With r²SCAN, we obtain for La$_{2}$Pt$_{5}$Zn$_{5}$ [Pmmm] an interband imaginary permittivity ε″ at 3 eV of 9.0 and an interband imaginary permittivity ε″ at 5 eV of 7.1.
With r²SCAN, we obtain for RbAcPd$_{6}$O$_{8}$ [Pm$\bar{3}$] a mean atoms-in-molecules (AIM) charge on Rb of 0.81 e, a mean atoms-in-molecules (AIM) charge on Pd of 0.82 e, a mean atoms-in-molecules (AIM) charge on Ac of 2.22 e and a mean atoms-in-molecules (AIM) charge on O of -1.00 e.
With r²SCAN, we obtain for LaRh3Si2 [Imma] a V$_{zz}$(La) of 19.5 ×10²¹ V/m², an asymmetry parameter of the electric field gradient at La of 0.19, an absolute value of eQV_zz/h at the lanthanum nucleus of 97.2 MHz, a highest nuclear quadrupole resonance frequency of lanthanum of 20.8 MHz, a V$_{zz}$(Si) of -3.11 ×10²¹ V/m² and an asymmetry parameter of the electric field gradient at Si of 0.81.
Calculations on La5NiAu2 [Pbam] with r²SCAN yield a Fermi-level DOS projected onto La 5d orbitals (per eV per La atom) of 1.34, a Fermi-level DOS projected onto La 4f orbitals (per eV per La atom) of 0.14, a Fermi-level DOS projected onto Ni 3d orbitals (per eV per Ni atom) of 0.28 and a Fermi-level DOS projected onto Au 5d orbitals (per eV per Au atom) of 0.079.
Calculations on BaSnV$_{2}$O$_{8}$ [C2/m] with r²SCAN yield a rigidity modulus of 29.6 GPa, a modulus of elasticity in tension of 74.6 GPa, a Poisson's ratio σ of 0.26, a volumetric mass density of 4.24 g/cm³, an incompressibility K of 41.6 GPa and a universal anisotropy factor A$_{U}$ of 1.4.
Calculations on ScW$_{2}$Fe$_{9}$ [R$\bar{3}$m] with r²SCAN yield a Sc local moment of -0.41 μ_B and a W local moment of -0.25 μ_B.
With r²SCAN, we obtain for BaAl$_{2}$Si$_{2}$ [I4/mmm] an unscreened free-electron (Drude) plasma energy of 6.36 eV, a minimum unscreened plasma energy over polarizations of 2.07 eV, a lowest plasmon excitation energy of 12.54 eV, a solar energy absorption of an opaque layer of 38 %, a fraction of daylight transmitted by a 10-nm-thick film of 22 % and a hyperbolic spectral bandwidth Δ(ħω) of 0.83 eV.
Calculations on Ba$_{2}$CuScO$_{4}$ [P4/mmm] with HSE yield a calculated energy band gap of 3.45 eV.
With r²SCAN, we obtain for Sr$_{2}$Au$_{4}$Zn$_{3}$Al [P$\bar{4}$m2] a stiffness coefficient c$_{11}$ of 112 GPa, a stiffness coefficient c$_{12}$ of 43.8 GPa, a stiffness coefficient c$_{13}$ of 70.6 GPa, a stiffness coefficient c$_{33}$ of 94.2 GPa, a stiffness coefficient c$_{44}$ of 24.6 GPa and a stiffness coefficient c$_{66}$ of 8.5 GPa.
With r²SCAN, we obtain for Ba$_{2}$BiZnO$_{5}$ [Cmc2$_{1}$] an atomic volume of 16.6 Å³ per atom.
With r2SCAN+rVV10 shifted to the HSE06 gap, we obtain for Tl$_{2}$AgPaTe$_{4}$ [P2/m] a refractive index in the long-wavelength limit of 3.47, a clamped-ion dielectric permittivity ε(∞) of 12.1, a RI at 589 nm of 3.81, a static electronic birefringence of 0.380, a birefringence at a wavelength of 589 nm of 0.479 and an energy at which direct absorption first reaches 1 per micrometre of 1.11 eV.
Calculations on BaCo(SeO$_{4}$)$_{2}$ [R$\bar{3}$] with r2SCAN+U yield a conduction-band effective mass of 0.55 m₀.
With r²SCAN, we obtain for Ag2HfTeO6 [R3] a m* of holes parallel to the (001) plane of 6.6 m₀ and an effective hole mass along the crystallographic c axis of 2.2 m₀.
Calculations on BiMnFeCmO6 [P21] with r2SCAN+U yield an absolute value of eQV_zz/h at the manganese nucleus of 6.48 MHz, a highest nuclear quadrupole resonance frequency of manganese of 1.87 MHz, a V$_{zz}$(Fe) of 19.3 ×10²¹ V/m² and an asymmetry parameter of the electric field gradient at Fe of 0.29.
With r2SCAN+rVV10, we obtain for RbTlHfBr$_{6}$ [P$\bar{3}$1c] an average QTAIM atomic volume of Rb of 29.3 Å³, an average QTAIM atomic volume of Tl of 34.1 Å³, an average QTAIM atomic volume of Hf of 12.5 Å³ and an average QTAIM atomic volume of Br of 41.0 Å³.
With r2SCAN+U+rVV10, we obtain for RbNiRhCl$_{6}$ [P312] an atomic volume of 26.6 Å³ per atom.